DFT results

- CaMgGeCl6 (P42nm): r2SCAN+rVV10 mh* (ab plane) 1.2 mₑ, hole eff. mass (c direction) 25 mₑ
- C16H10F2N2 (P21/c): r2SCAN+rVV10 hole effective mass mh* at 10° from [100] 1.7 mₑ, mh at 10° to the (001) plane normal 6.6 mₑ
- BaMg(SeO4)2 (R-3): r²SCAN mh* (ab plane) 4.1 mₑ, hole eff. mass (c direction) 22 mₑ
- LiMnP4O12 (P1): r2SCAN+U hole effective mass along a direction 2° from [1−10] 9.8 mₑ, hole effective mass along a direction 15° from [110] 47 mₑ
- Na2SrThTe4 (P2/m): r2SCAN+rVV10 hole effective mass at 18° from the a* axis 0.77 mₑ, hole effective mass along the b axis 1.4 mₑ, hole band mass in a direction inclined at 18° to [001] 2.1 mₑ
- Cs2KGaAs2 (Ibam): r2SCAN+rVV10 hole eff. mass (c direction) 0.90 mₑ, a-axis hole effective mass 1.1 mₑ, hole effective mass along the b axis 2.2 mₑ
- Rb4BiH (Cmcm): r2SCAN+rVV10 a-axis hole effective mass 0.68 mₑ, hole effective mass along the b axis 2.6 mₑ, hole eff. mass (c direction) 3.6 mₑ
- Li5BiS4 (Immm): r²SCAN a-axis hole effective mass 0.37 mₑ, hole effective mass along the b axis 0.40 mₑ
- PdIrF6 (P-31c): r²SCAN mh* (ab plane) 9.7 mₑ, hole eff. mass (c direction) 7.2 mₑ
- CaFeV(P2O7)2 (P1): r2SCAN+U hole effective mass mh* at 3° from [100] 8.1 mₑ
- K3MnO3 (P21/c): r2SCAN+U mh* along [101] 12 mₑ, hole effective mass along the b axis 30 mₑ
- C16H18O6 (P-1): r2SCAN+rVV10 a-axis hole effective mass 1.6 mₑ